DFT results

compound & symmetry & theory & result & lab value \\
\hline
SrZrTe₃ (strontium zirconium telluride) & Pnma & r2SCAN+rVV10 & density 5.84 g/cm^3; signed distance to the hull of all other phases (positive above) 57 meV/atom; cohesive energy per atom 4.48 eV per atom; density of states at the Fermi level 0.045 per eV per atom & - \\
calomel (mercurous chloride) & - & r2SCAN+D4 & density 7.14 g/cm^3; signed distance to the hull of all other phases (positive above) -87 meV/atom & density = 7.15 g/cm³ (calomel, tetragonal) \\
Ag₃NiF₆ (silver nickel fluoride) & P2₁/c & r2SCAN+U & density 6.16 g/cm^3; signed distance to the hull of all other phases (positive above) 13 meV/atom & - \\
orthorhombic MoRuP & - & r2SCAN & density 9.36 g/cm^3; signed distance to the hull of all other phases (positive above) -40 meV/atom; cohesive energy per atom 5.67 eV per atom; density of states at the Fermi level 0.41 per eV per atom & - \\
SrAcInO4 & C2/m & r2SCAN & density 7.34 g/cm^3; signed distance to the hull of all other phases (positive above) 43 meV/atom; cohesive energy per atom 5.53 eV per atom & - \\
intermetallic TaGaAl₂ & I4/mmm & r2SCAN & density 8.09 g/cm^3; signed distance to the hull of all other phases (positive above) -33 meV/atom; cohesive energy per atom 4.84 eV per atom; density of states at the Fermi level 0.127 per eV per atom & - \\
LiCrTcO₄ (lithium chromium technetium oxide) & Cmc2₁ & HSE06 & density 5.28 g/cm^3 & - \\
intermetallic ZrCoGa & P-62m & r2SCAN & density 7.86 g/cm^3; signed distance to the hull of all other phases (positive above) 5 meV/atom; cohesive energy per atom 4.94 eV per atom & - \\